{"formula": "indium(III) phosphide (InP)", "sg": "F-43m", "case": "Ge_P substitutional defect at a 30° Shockley partial with P core, Burgers vector 1/6⟨112⟩, line along ⟨110⟩, glide plane (111), core structure: glide set, with its core atoms paired along the line, one defect per 16.7 Å of line", "xc": "r2SCAN", "remark": "this method missed its lab check in Si; includes the potential of a charged line, which depends on the cell", "E_b to the dislocation (q = -1, E_b > 0 attractive) [eV]": 0.63}
{"formula": "α-trisilicon tetranitride", "case": "Er_Si defect, on the 6c site with 4 N neighbours at a mean 1.74 Å", "xc": "r2SCAN with HSE06 band edges", "remark": "a charge may not be stable; the host's gap may be too narrow; this method missed its lab check; 4f levels left out", "E(0/+) - E_VBM [eV]": 1.47, "E_CBM - E(0/+) [eV]": 4.66, "E(-/0) - E_VBM [eV]": 1.51, "E_CBM - E(-/0) [eV]": 4.62}
{"formula": "BaZrO3 perovskite", "case": "(001) film at +3% biaxial strain, space group Ima2, pseudocubic axes a ≤ b, single domain at 0 K and fixed strain", "xc": "r2SCAN+rVV10 with PBEsol's Born charges and ε∞", "remark": "not checked against measurements; functionals disagree on how polar it is; the cell is polar, so this may be a frozen ferroelectric's response; its symmetry isn't settled", "large-signal out-of-plane permittivity over ±1 MV/cm": 37.1, "change in out-of-plane polarization from 0 to 1 MV/cm [μC/cm²]": 3.20, "volumetric energy storage density (ESD) at 1 MV/cm applied across the film thickness [J/cm³]": 1.59}
{"formula": "tantalum disilicide (TaSi2)", "sg": "P6_222", "case": "F_i defect", "xc": "LAK + defect scattering theory", "remark": "not checked against measurements", "direction-averaged residual resistivity per atomic percent in the dilute limit [μΩ cm per at.%]": 41.3}
{"formula": "ZrO2 (polar orthorhombic, No. 29) doped with Y and Nb on 3.12% and 3.12% of the cation sites respectively", "case": "stress-free, one quasi-random Zr30YNbO64 cell", "xc": "r2SCAN+rVV10", "effective CN of Y": 6.8, "mean bond distance of Y to its bonded neighbours [Å]": 2.262, "effective CN of Zr": 6.7, "mean bond distance of Zr to its bonded neighbours [Å]": 2.146, "effective CN of Nb": 6.4, "mean bond distance of Nb to its bonded neighbours [Å]": 2.043}
{"formula": "Al substituting for Ni at the coincidence interface of NiAl(110) with bcc Ta(110)", "case": "one antisite atom per 0.70 nm², matched at 2:3 surface cells, rotated by 0°, Ta strained by 0.1% and 0.1%", "xc": "PBEsol", "remark": "the same calculation in r2SCAN missed its lab check; an idealized interface, with no sites tried inside the Ta; the conductor would break within itself first", "per-antisite change in the ideal work of separation (Rice–Wang), NiAl fracture surface, negative if embrittling [eV]": -0.69}
{"formula": "gas-phase reaction SnH3(SH) → SnH3 + SH", "xc": "ωB97M(2)//PBE0-D3(BJ)", "remark": "not checked against measurements", "ΔH_diss(298 K) of the bond [kJ mol⁻¹]": 308.2}
{"formula": "wurtzite-structure AlN with 25% of its cation sites occupied by Y", "case": "stress-free, one quasi-random Al36Y12N48 cell, lowest unconstrained path found for polarization reversal in 48 formula units", "xc": "r2SCAN+rVV10", "volume per cation at the transition state [Å^3]": 24.44, "c/a ratio at the transition state": 1.588, "calculated VBM–CBM gap (at the transition state) [eV]": 3.04}
{"formula": "amorphous TiO2 surface with an OH density of 4.1 nm⁻²", "case": "reaction Ru(tmm)(CO)3 → Ru(tmm)(CO)2* + CO (Ru(tmm)(CO)3 = tricarbonyl(trimethylenemethane)ruthenium) at a full inhibitor layer of ethanol (bound by EtOH + OH* → C2H5O* + H2O; 4.1 per nm²), less one molecule per cell,, 1.46 nm² cell", "xc": "optB88-vdW//r2SCAN+rVV10", "remark": "not checked against measurements; one patch of a glass that a learned potential made", "adsorbed-product state energy with respect to the isolated reactants [eV]": 0.51, "ΔE_rxn (separated reactants → separated products) [eV]": 0.83}
{"formula": "freestanding Hf0.5Zr0.5O2 membrane with (111) faces and 3 cation layers, derived from the centrosymmetric Pbcn polymorph", "case": "indexed on a 4.9 × 5.7 × 5.2 Å cell, Hf and Zr in alternate planes, bare", "xc": "r2SCAN on r2SCAN+rVV10 geometries", "remark": "not checked against measurements; it may have no barrier to the lower form; only metastable", "E_surf (mean of both faces) [J m⁻²]": 1.39, "energy above the bulk monoclinic (P21/c) polymorph [meV per cation]": 806.0, "absolute value of the vacuum-level discontinuity across the film [eV]": 0.09}
{"formula": "tetragonal P42/nmc ZrO2 with Y and V substituting 3.12% and 3.12% of the cations, respectively", "case": "stress-free, one quasi-random Zr30YVO64 cell", "xc": "LDA", "remark": "not checked against measurements", "minimum pseudocubic lattice parameter [Å]": 5.048, "intermediate-length cell edge in the pseudocubic setting [Å]": 5.049, "longest pseudocubic lattice parameter [Å]": 5.077}
{"formula": "1T-HfS2", "sg": "P-3m1", "case": "Zr on Hf's site", "xc": "r2SCAN+rVV10 with HSE06 band edges", "single stable charge state of the dopant [e]": 0.00}
{"formula": "amorphous SiO2 with 4.1 OH per nm²", "case": "tetrakis(dimethylamido)hafnium adsorbed on a full inhibitor layer of trimethoxy(propyl)silane (bound by Si(nPr)(OMe)3 + H* → SiC5H13O2* + CH4O; 2.8 per nm²), less one molecule per cell,, 1.45 nm² cell", "xc": "transition-state theory on ωB97M-V//r2SCAN+rVV10", "remark": "not checked against measurements; one patch of a glass that a learned potential made; the slab has a lower form; with estimated vibrations", "Arrhenius desorption activation energy of the intact molecule at 250 °C [eV]": 0.86, "150 °C rate constant for desorption as the intact molecule, as log10(k/s⁻¹)": 8.8, "250 °C rate constant for desorption as the intact molecule, as log10(k/s⁻¹)": 10.8, "350 °C rate constant for desorption as the intact molecule, as log10(k/s⁻¹)": 12.1}
{"formula": "SiClOCH(CH2N(CH3)2)(CH3)(ads) on Ni2Si(100) with Ni surface termination (δ phase, axis convention b < a < c)", "xc": "rev-vdW-DF2", "Si–Cl bond length in the adsorbate [Å]": 2.10}
{"formula": "Cl* on Mo(110)", "xc": "RPBE//rev-vdW-DF2", "remark": "the same calculation in rev-vdW-DF2 missed its lab check", "adsorption energy E_ads (negative = bound) [eV]": -3.83, "energy of formation from HCl(g) and H2(g) [eV]": -1.63}
{"formula": "zincblende Si0.5Ge0.5", "case": "S_Si defect, an ordered alloy, in its lowest form at each charge", "xc": "DD-r2SCAN", "remark": "not checked against measurements", "Ω_rel at q = 0 [Å^3]": 4.4, "strain derivative of the formation energy in charge state 0 under tensile biaxial strain in the (001) plane [meV/%]": -31, "strain coefficient of the formation energy for uniaxial stress along [110], tension positive, charge state q = 0 [meV/%]": -15}